| Compound | System | Functional | Remark | Result |
|---|---|---|---|---|
| hydrogen at the coincidence-lattice interface between the (111) face of Rh and the (001) face of TiN | solute coverage 1 atom per 1.00 nm², 16:11 coincidence cell, 4.3° rotation, TiN strained 2.4% and -0.8% | DFT (r2SCAN) | this method missed its lab check; an idealized interface, with no sites tried inside the TiN; the host has moments that may be an artifact | Rice-Wang change in the work of separation per solute atom (negative if embrittling) (solute on the Rh fracture surface) -0.63 eV; change in the work of separation per area (solute on the Rh fracture surface) -0.10 J/m² |
| C solute at the Σ11 (332)/[1-10] symmetrical tilt grain boundary of bcc Mo | one solute per 0.93 nm² of boundary area | DFT (PBEsol) | only its sign in r2SCAN was checked against measurements | Rice-Wang change in the work of separation per solute atom (negative if embrittling) (solute at its most stable site on either fracture surface) 0.79 eV |
| interstitial C at the Σ5 (310)[001] symmetric tilt grain boundary in θ-CuAl2 | one solute per 0.91 nm² of boundary area | DFT (PBEsol) | not checked against measurements | Rice-Wang change in the work of separation per solute atom (negative if embrittling) (solute at its most stable site on either fracture surface) -0.39 eV |
| Si substituting for Al at the Σ3 (112)[1-10] symmetric tilt grain boundary in RhAl with the CsCl structure | one solute per 0.87 nm² of boundary area | RPBE | not checked against measurements | Rice-Wang change in the work of separation per solute atom (negative if embrittling) (solute at its most stable site on either fracture surface) -0.56 eV |
| interstitial H at the coincidence interface of B20 CoSi(001) with Ta-terminated WC-type TaN(0001) | solute coverage 1 atom per 1.54 nm², 8:21 coincidence cell, 0° rotation, TaN strained -0.5% and -1.5% | RPBE | the same calculation in r2SCAN missed its lab check; an idealized interface, with no sites tried inside the TaN; the interface was relaxed in a higher electronic state; the host has moments that may be an artifact; the conductor would break within itself first | Rice-Wang change in the work of separation per solute atom (negative if embrittling) (solute on the CoSi fracture surface) -0.22 eV |
| Ag at the Σ11 (113)[1-10] symmetric tilt grain boundary in fcc Rh | one solute atom per 0.84 nm² | DFT (r2SCAN) | only its sign was checked against measurements | Rice-Wang change in the work of separation per solute atom (negative if embrittling) (solute at its most stable site on either fracture surface) -1.06 eV; change in the work of separation per area (solute at its most stable site on either fracture surface) -0.20 J/m² |
| S substituting for Si at the coincidence interface of C54 TiSi2(001) with Ta-terminated WC-type TaN(0001) | 1.38 nm² per solute atom, 7:19 coincidence of surface unit cells, 4.2° in-plane rotation, strain in TaN of -1.2% and -1.8%, a-axis shortest and c-axis longest | DFT (r2SCAN) | this method missed its lab check; an idealized interface, with no sites tried inside the TaN; the host has moments that may be an artifact; the conductor would break within itself first | Rice-Wang change in the work of separation per solute atom (negative if embrittling) (solute on the TiSi2 fracture surface) -0.45 eV; change in the work of separation per area (solute on the TiSi2 fracture surface) -0.05 J/m² |
| Mo segregated at the Σ5 (310)[001] symmetric tilt grain boundary in fcc Cu | one solute per 0.81 nm² of boundary area | RPBE | only its sign in r2SCAN was checked against measurements | Rice-Wang change in the work of separation per solute atom (negative if embrittling) (solute at its most stable site on either fracture surface) 0.18 eV |
| substitutional Cl on the Ru site at the RuAl(110)/Ti(0001) coincidence interface | A = 1.26 nm² per solute, coincidence lattice of 10:18 surface meshes, azimuthal rotation 5.3°, Ti strained by -2.2% and -4.2% | DFT (r2SCAN) | this method missed its lab check; an idealized interface, with no sites tried inside the Ti; a lower structure may exist; a lower, rearranged form isn't counted; the conductor would break within itself first | Rice-Wang change in the work of separation per solute atom (negative if embrittling) (solute on the Ti fracture surface) -4.50 eV; change in the work of separation per area (solute on the Ti fracture surface) -0.57 J/m² |
| P substituting for Al at the coincidence interface of Al-terminated θ-CuAl2(001) with TiN(001) | one solute atom per 0.72 nm², matched at 1:4 surface cells, rotated by 0°, TiN strained by 0.3% and 0.3% | DFT (PBEsol) | the same calculation in r2SCAN missed its lab check; an idealized interface, with no sites tried inside the TiN | Rice-Wang change in the work of separation per solute atom (negative if embrittling) (solute on the CuAl2 fracture surface) -0.37 eV |
| Cl substituting for Co at the coincidence interface of Si-terminated CoSi2(111) with N-terminated WC-type TaN(0001) | solute coverage 1 atom per 0.86 nm², 7:12 coincidence cell, 10.9° rotation, TaN strained -2.2% and -2.2% | DFT (PBEsol) | the same calculation in r2SCAN missed its lab check; an idealized interface, with no sites tried inside the TaN; a lower structure may exist; the clean interface may be only metastable; the conductor would break within itself first; the fracture surfaces are metastable | Rice-Wang change in the work of separation per solute atom (negative if embrittling) (solute on the CoSi2 fracture surface) -2.03 eV |
| Cu at the coincidence interface of Mo(110) with Ti-terminated TiN(111) | one solute atom per 0.98 nm², matched at 14:13 surface cells, rotated by 0.8°, TiN strained by 0.2% and -2.7% | DFT (r2SCAN) | this method missed its lab check; an idealized interface, with no sites tried inside the TiN | Rice-Wang change in the work of separation per solute atom (negative if embrittling) (solute on the Mo fracture surface) -0.51 eV; change in the work of separation per area (solute on the Mo fracture surface) -0.08 J/m² |